{"formula": "gas-phase abstraction Cu(P(CH3)3)(acac) + NH2 → Cu(CH3C(O)CHC(CH2)O)(P(CH3)3) + NH3", "case": "acac: acetylacetonate", "xc": "transition-state theory with Eckart tunneling on PW6B95-D3(BJ)//ωB97X-D3(BJ)", "remark": "not checked against measurements", "log10 rate constant (cm3 molecule-1 s-1, 100 °C, high-P limit)": -15.4, "log10 rate constant (cm3 molecule-1 s-1, 200 °C, high-P limit)": -15.0, "log10 rate constant (cm3 molecule-1 s-1, 300 °C, high-P limit)": -14.7, "log10 rate constant (cm3 molecule-1 s-1, 400 °C, high-P limit)": -14.5}
{"formula": "gas-phase abstraction from SiH2I2 by CF3 to form SiHI2 and CHF3", "xc": "transition-state theory with Eckart tunneling on PBE0-D3(BJ)//ωB97X-D3(BJ)", "log10 rate constant (cm3 molecule-1 s-1, 100 °C, high-P limit)": -13.6, "log10 rate constant (cm3 molecule-1 s-1, 200 °C, high-P limit)": -13.6, "log10 rate constant (cm3 molecule-1 s-1, 300 °C, high-P limit)": -13.5, "log10 rate constant (cm3 molecule-1 s-1, 400 °C, high-P limit)": -13.5}
{"formula": "homogeneous gas reaction in which WO2Cl2 and SiF4 swap ligands to yield WO2ClF and SiClF3", "xc": "transition-state theory with Eckart tunneling on CCSD(T)//ωB97X-D3(BJ)", "remark": "not checked against measurements; its basis overbinds saddles with such heavy atoms, so the barrier is probably too low", "log10 rate constant (cm3 molecule-1 s-1, 100 °C, high-P limit)": -30.5, "log10 rate constant (cm3 molecule-1 s-1, 200 °C, high-P limit)": -27.1, "log10 rate constant (cm3 molecule-1 s-1, 300 °C, high-P limit)": -24.9, "log10 rate constant (cm3 molecule-1 s-1, 400 °C, high-P limit)": -23.4}
{"formula": "the gas-phase protolysis MoO(OH)3Cl + H2O → MoO(OH)4 + HCl", "xc": "transition-state theory with Eckart tunneling on CCSD(T)//ωB97X-D3(BJ)", "remark": "the same calculation in ωB97M-V missed its lab check on rates; its basis overbinds saddles with such heavy atoms, so the barrier is probably too low", "log10 rate constant (cm3 molecule-1 s-1, 100 °C, high-P limit)": -16.0, "log10 rate constant (cm3 molecule-1 s-1, 200 °C, high-P limit)": -15.5, "log10 rate constant (cm3 molecule-1 s-1, 300 °C, high-P limit)": -15.2, "log10 rate constant (cm3 molecule-1 s-1, 400 °C, high-P limit)": -14.9}
{"formula": "the gas-phase protolysis AlHCl2 + H2 → AlH2Cl + HCl", "xc": "transition-state theory with Eckart tunneling on ωB97M-V//ωB97X-D3(BJ)", "remark": "this method missed its lab check on rates", "log10 rate constant (cm3 molecule-1 s-1, 100 °C, high-P limit)": -31.5, "log10 rate constant (cm3 molecule-1 s-1, 200 °C, high-P limit)": -27.3, "log10 rate constant (cm3 molecule-1 s-1, 300 °C, high-P limit)": -24.5, "log10 rate constant (cm3 molecule-1 s-1, 400 °C, high-P limit)": -22.5}
{"formula": "gas-phase protolysis SiH(N(CH3)2)3 + HCl → SiHCl(N(CH3)2)2 + HN(CH3)2", "xc": "transition-state theory with Eckart tunneling on ωB97M-V//ωB97X-D3(BJ)", "remark": "this method missed its lab check on rates; overstated, as the saddle lies below the reactants", "log10 rate constant (cm3 molecule-1 s-1, 100 °C, high-P limit)": -15.3, "log10 rate constant (cm3 molecule-1 s-1, 200 °C, high-P limit)": -15.0, "log10 rate constant (cm3 molecule-1 s-1, 300 °C, high-P limit)": -14.8, "log10 rate constant (cm3 molecule-1 s-1, 400 °C, high-P limit)": -14.6}
{"formula": "homogeneous gas reaction in which NbH2Cl3 and SiH4 swap ligands to yield NbH3Cl2 and SiH3Cl", "xc": "transition-state theory with Eckart tunneling on CCSD(T)//ωB97X-D3(BJ)", "remark": "not checked against measurements; a lower saddle may exist; its basis overbinds saddles with such heavy atoms, so the barrier is probably too low", "log10 rate constant (cm3 molecule-1 s-1, 100 °C, high-P limit)": -25.0, "log10 rate constant (cm3 molecule-1 s-1, 200 °C, high-P limit)": -22.7, "log10 rate constant (cm3 molecule-1 s-1, 300 °C, high-P limit)": -21.1, "log10 rate constant (cm3 molecule-1 s-1, 400 °C, high-P limit)": -20.0}
{"formula": "the gas-phase abstraction Rh(Me-amd)(CO)2 + Br → Rh(CH3NC(CH2)NCH3)(CO)2 + HBr", "case": "Me-amd: N,N'-dimethylacetamidinate", "xc": "transition-state theory with Eckart tunneling on ωB97M-V//ωB97X-D3(BJ)", "remark": "not checked against measurements; the pair may be trapped as a complex", "log10 rate constant (cm3 molecule-1 s-1, 100 °C, high-P limit)": -19.4, "log10 rate constant (cm3 molecule-1 s-1, 200 °C, high-P limit)": -17.9, "log10 rate constant (cm3 molecule-1 s-1, 300 °C, high-P limit)": -16.9, "log10 rate constant (cm3 molecule-1 s-1, 400 °C, high-P limit)": -16.1}
{"formula": "protonolysis reaction W(OH)2F4(g) + H2O(g) → W(OH)3F3(g) + HF(g)", "xc": "transition-state theory with Eckart tunneling on PW6B95-D3(BJ)//ωB97X-D3(BJ)", "remark": "the same calculation in ωB97M-V missed its lab check on rates", "log10 rate constant (cm3 molecule-1 s-1, 100 °C, high-P limit)": -23.3, "log10 rate constant (cm3 molecule-1 s-1, 200 °C, high-P limit)": -21.6, "log10 rate constant (cm3 molecule-1 s-1, 300 °C, high-P limit)": -20.5, "log10 rate constant (cm3 molecule-1 s-1, 400 °C, high-P limit)": -19.6}
{"formula": "gas-phase abstraction Co(EtCp)2 + CH3 → Co(cyclo[C(CH2CH2)CHCHCHCH])(EtCp) + CH4", "xc": "transition-state theory with Eckart tunneling on r²SCAN-D4//ωB97X-D3(BJ)", "remark": "not checked against measurements", "log10 rate constant (cm3 molecule-1 s-1, 100 °C, high-P limit)": -17.8, "log10 rate constant (cm3 molecule-1 s-1, 200 °C, high-P limit)": -17.0, "log10 rate constant (cm3 molecule-1 s-1, 300 °C, high-P limit)": -16.4, "log10 rate constant (cm3 molecule-1 s-1, 400 °C, high-P limit)": -15.9}
{"formula": "the gas-phase protolysis Cu(P(CH3)3)Cp + HCOOH → Cu(P(CH3)3)(HCOO) + CpH", "xc": "transition-state theory with Eckart tunneling on ωB97M-V//ωB97X-D3(BJ)", "remark": "this method missed its lab check on rates", "log10 rate constant (cm3 molecule-1 s-1, 100 °C, high-P limit)": -16.8, "log10 rate constant (cm3 molecule-1 s-1, 200 °C, high-P limit)": -16.2, "log10 rate constant (cm3 molecule-1 s-1, 300 °C, high-P limit)": -15.8, "log10 rate constant (cm3 molecule-1 s-1, 400 °C, high-P limit)": -15.5}
{"formula": "gas-phase protolysis Ta((CH3)3CN)(N(CH3)2)3 + (CH3)2NNH2 → Ta(CH3N(CH3)NH)((CH3)3CN)(N(CH3)2)2 + HN(CH3)2", "xc": "transition-state theory with Eckart tunneling on PBE0-D3(BJ)//ωB97X-D3(BJ)", "remark": "the same calculation in ωB97M-V missed its lab check on rates", "log10 rate constant (cm3 molecule-1 s-1, 100 °C, high-P limit)": -18.8, "log10 rate constant (cm3 molecule-1 s-1, 200 °C, high-P limit)": -18.4, "log10 rate constant (cm3 molecule-1 s-1, 300 °C, high-P limit)": -18.1, "log10 rate constant (cm3 molecule-1 s-1, 400 °C, high-P limit)": -17.8}